According to r2SCAN+rVV10, FrLi2P (Pmmn) has an electron effective mass along c of 0.20 m₀, an electron m* (∥ b) of 0.22 m₀ and a conduction-band effective mass along a of 0.31 m₀.
At the DFT-r2SCAN level, Sc4BiS2 (No. 63) shows an EFG tensor eigenvalue Vzz for Bi of -26.5 ×10²¹ V/m², a Bi quadrupolar asymmetry parameter ηQ of 0.54, a magnitude of e²qQ/h at the Bi site of 271 MHz, a highest-frequency Bi NQR line of 44.1 MHz, an EFG tensor eigenvalue Vzz for S of 1.65 ×10²¹ V/m² and a S quadrupolar asymmetry parameter ηQ of 0.90.
According to r2SCAN+rVV10, NiMnSe4 (No. 10) has an average Bader volume per Ni atom of 10.4 Å³, an average Bader volume per Mn atom of 10.2 Å³ and an average Bader volume per Se atom of 24.1 Å³.
At the DFT-r2SCAN level, NbNiRhIr (Pmmm) shows a magnetic moment at the Nb site of -0.09 Bohr magnetons, a magnetic moment at the Ni site of 0.48 Bohr magnetons, a magnetic moment at the Rh site of 0.22 Bohr magnetons and a magnetic moment at the Ir site of 0.17 Bohr magnetons.
At the DFT-r2SCAN level, CaCu6As2 (P4/mmm) shows a real part of the dielectric function at 633 nm of -4.4 and an Im(ε) at 633 nm of 13.
According to DFT-r2SCAN, LiLa2Pt4Ge3 (No. 115) has a CIELAB lightness L* of 72, a colour parameter a* of 3, a b* value of 4 and a CIE 1976 a,b chroma of 5.
At the DFT-HSE06 level, AlH2P3O10 (No. 14) shows a computed Eg^dir of 8.00 eV and a bandgap calculated with spin–orbit coupling (SOC) of 8.00 eV.
At the r2SCAN+rVV10 level, Na8SiSb4 (No. 227) shows a nearest-neighbour Si–Sb distance of 2.65 Å, a nearest-neighbour Na–Si distance of 3.13 Å and a nearest-neighbour Na–Sb distance of 3.19 Å.
According to DFT-HSE06, Ho6NpO12 (No. 148) (remark: 4f levels left out) has a computed Eg^dir of 3.84 eV.
At the DFT-r2SCAN level, Sc2ZrAuN (No. 123) shows a formation energy from the elements of -1.24 eV per atom.
At the DFT-r2SCAN level, LiZnGe (No. 187) (remark: metallic, and in good metals electrons carry most of the heat) shows an electronic thermal conductivity from the Wiedemann–Franz law at 300 K of 40 W/(m·K), a B/G ratio of 1.53, a longitudinal wave velocity of 4.71 km s⁻¹, a transverse elastic wave velocity vt of 2.79 km s⁻¹, a mean sound speed of 3.09 km s⁻¹, a characteristic Debye temperature Θ of 364 K and a minimum lattice thermal conductivity κ_min of 0.90 W/(m·K).
At the DFT-r2SCAN level, Y3O3S (No. 148) shows a bulk modulus K of 113 GPa.